Computed values

Within r²SCAN+rVV10, the band of the Si-O stretch of OH bonded to Si (mixed with the motion of the slab's own bonds; the higher in wavenumber of 2 such; one mode per cell) at the reacting site after the step O-Ru(C5H5)* + H2O → O-Ru(OH)* + CpH (earlier: RuCp2 binds at O-H and loses Cp as CpH) on alpha-cristobalite SiO2 (101) surface carrying 4.9 × 10¹⁴ single silanols/cm² (1.6 nm² surface cell) (remark: the product may have lower forms) is found to have a mean length of the stretching bonds of 1.593 Å, a Cartesian force constant between the bond's two atoms (along the bond) of 31.9 eV/Å² and a share of the named motion in the band of 69 %.
Within harmonic transition-state theory on r²SCAN+rVV10//rev-vdW-DF2, the reaction SiH3CH3* → SiH2CH3* + H* on Si-terminated tetragonal MoSi2(112) precovered with 5.6 I per nm² (1.24 nm² cell) (remark: the same calculation in rev-vdW-DF2 missed its lab check on clean surfaces' barriers; the surface itself rearranges; the barrier may be far too high, as the path may not begin at the reactant's lowest pose; the layer rearranges into a higher form than its reference, and a lower one may exist; the search may have missed a lower arrangement of the layer) is found to have a log10 of the forward rate constant in s⁻¹ (200 °C) of 2.1, a log10 of the forward rate constant in s⁻¹ (300 °C) of 3.9 and a log10 of the forward rate constant in s⁻¹ (400 °C) of 5.1.